Simulation summary

| Compound | Space group | Theory | Result |
|---|---|---|---|
| LaPdZn3 | Cmcm, #63 | r2SCAN | nearest-neighbour bond length d(Pd–Zn) 2.51 Å; first-neighbor distance r(Zn–Zn) 2.55 Å; nearest-neighbour bond length d(La–Pd) 3.03 Å |
| Hf2Ru5AlB2 | P4/mbm, #127 | r2SCAN | nearest-neighbour bond length d(Ru–B) 2.19 Å; nearest-neighbour bond length d(Ru–Al) 2.60 Å; nearest-neighbour bond length d(Hf–B) 2.62 Å |
| In2Al | I4/mcm | r2SCAN | first-neighbor distance r(Al–Al) 2.79 Å; nearest-neighbour bond length d(In–Al) 3.02 Å |
| Na2ErScTe4 | P2/m, #10 | r²SCAN+rVV10 | nearest-neighbour bond length d(Sc–Te) 2.96 Å; nearest-neighbour bond length d(Er–Te) 3.03 Å; nearest-neighbour bond length d(Na–Te) 3.16 Å |
| CaYCuAg | F-43m, #216 | r2SCAN | nearest-neighbour bond length d(Ca–Ag) 3.09 Å; nearest-neighbour bond length d(Ca–Cu) 3.09 Å; nearest-neighbour bond length d(Y–Cu) 3.09 Å |
| Zr2V4Al3N3 | C2/c, #15 | r2SCAN | nearest-neighbour bond length d(V–N) 1.98 Å; nearest-neighbour bond length d(Zr–N) 2.27 Å; first-neighbor distance r(Al–Al) 2.61 Å |
| Mg3Pt4Sn | I4/mmm | r2SCAN | nearest-neighbour bond length d(Mg–Pt) 2.76 Å; nearest-neighbour bond length d(Pt–Sn) 2.79 Å |
| BaAgAmS3 | C2/m | r²SCAN+rVV10 | nearest-neighbour bond length d(Ag–S) 2.59 Å; nearest-neighbour bond length d(Am–S) 2.77 Å; nearest-neighbour bond length d(Ba–S) 3.08 Å |
| (H3O)SO3Cl | Pnma, #62 | r²SCAN+rVV10 | nearest-neighbour bond length d(H–O) 1.00 Å; nearest-neighbour bond length d(S–O) 1.44 Å; nearest-neighbour bond length d(S–Cl) 2.07 Å |
| Ca3ScAl8 | P3m1, #156 | r2SCAN | first-neighbor distance r(Al–Al) 2.72 Å; nearest-neighbour bond length d(Sc–Al) 3.20 Å; nearest-neighbour bond length d(Ca–Al) 3.22 Å |
| Y2Ir4SnGe3 | P-4m2, #115 | r2SCAN | nearest-neighbour bond length d(Ir–Ge) 2.39 Å; nearest-neighbour bond length d(Ir–Sn) 2.59 Å; nearest-neighbour bond length d(Y–Ge) 3.19 Å |
| CaIn2I2Br2 | C2/m | r²SCAN+rVV10 | nearest-neighbour bond length d(Ca–Br) 2.85 Å; nearest-neighbour bond length d(In–Br) 3.10 Å; nearest-neighbour bond length d(Ca–I) 3.14 Å |
| LaSnBr5 | P21/m, #11 | r²SCAN+rVV10 | nearest-neighbour bond length d(Sn–Br) 2.83 Å; nearest-neighbour bond length d(La–Br) 2.87 Å |
| Li3Cu4CrO8 | C2/m | r²SCAN+U | nearest-neighbour bond length d(Cu–O) 1.90 Å; nearest-neighbour bond length d(Cr–O) 1.97 Å; nearest-neighbour bond length d(Li–O) 2.02 Å |
| KNa2HfCl8 | P2/m, #10 | r²SCAN+rVV10 | nearest-neighbour bond length d(Hf–Cl) 2.45 Å; first-neighbor distance r(Cl–Cl) 2.72 Å; nearest-neighbour bond length d(Na–Cl) 2.74 Å; nearest-neighbour bond length d(K–Cl) 3.13 Å |
| Rb4Ag2BiSb | Amm2, #38 | r²SCAN+rVV10 | nearest-neighbour bond length d(Ag–Sb) 2.70 Å; nearest-neighbour bond length d(Ag–Bi) 2.77 Å; first-neighbor distance r(Rb–Rb) 3.69 Å; nearest-neighbour bond length d(Rb–Sb) 3.72 Å |
| RbAlW2O8 | P-3m1 | r2SCAN | nearest-neighbour bond length d(W–O) 1.74 Å; nearest-neighbour bond length d(Al–O) 1.89 Å; nearest-neighbour bond length d(Rb–O) 3.03 Å |
| AcAl2 | P6/mmm, #191 | r2SCAN | first-neighbor distance r(Al–Al) 2.61 Å; nearest-neighbour bond length d(Ac–Al) 3.53 Å |
| K3CaMn2Cl9 | P-3m1 | r²SCAN+U+rVV10 | nearest-neighbour bond length d(Mn–Cl) 2.49 Å; nearest-neighbour bond length d(Ca–Cl) 2.65 Å; nearest-neighbour bond length d(K–Cl) 3.50 Å |
| YRhAu2 | P4/mmm | r2SCAN | first-neighbor distance r(Au–Au) 2.89 Å; nearest-neighbour bond length d(Y–Rh) 2.89 Å |
| Ca8Bi4H2O | I4/mmm, #139 | r²SCAN+rVV10 | nearest-neighbour bond length d(Ca–H) 2.28 Å; nearest-neighbour bond length d(Ca–O) 2.34 Å; nearest-neighbour bond length d(Bi–H) 3.18 Å; nearest-neighbour bond length d(Ca–Bi) 3.18 Å |
| Pr6Mg23C | Fm-3m, #225 | r2SCAN | nearest-neighbour bond length d(Pr–C) 2.66 Å; first-neighbor distance r(Mg–Mg) 2.95 Å |
| LiCr2VO6 | R3, #146 | r²SCAN+U | nearest-neighbour bond length d(V–O) 1.78 Å; nearest-neighbour bond length d(Li–O) 1.91 Å; nearest-neighbour bond length d(Cr–O) 1.93 Å |
| AuAlS2 | C2, #5 | r2SCAN | nearest-neighbour bond length d(Al–S) 2.27 Å; nearest-neighbour bond length d(Au–S) 2.31 Å |